DFT results

Task: estimate the r2SCAN+SOC result for rhombohedral TaNb4VN6 [R3].
Answer: D(E) averaged from about 0.4 eV below to about 0.4 eV above EF 0.212 states/eV per atom